DFT results

At the HSE level, a Hf_La-V_La pair in A-lanthanum sesquioxide (charge -1, spin 1/2, about C1 symmetry, nucleus: La with 8 O at 2.38 to 2.89 Å, 2.79 Å from the atom with the most spin) (remark: this charge is never the stable one; not fully relaxed; the isotropic part lacks core polarization) shows a ¹³⁹La isotropic hyperfine coupling constant of -18.2 MHz and an axial component T of the ¹³⁹La A-tensor (A∥ = a_iso + 2T) of -1.29 MHz.